Simulation summary

* Nb₄NiP (P4/mcc), neutral antisite P on the Ni sublattice (PNi), 24-site supercell, all Δμ = 0 relative to the elemental phases: DFT (r2SCAN) E_form -2.33 eV